DFT results

Q: What does HSE12 give for Sr3Ag8In3 in C2/m?
A: The density of states within about 0.4 eV of the Fermi energy is 0.378 states/eV per atom.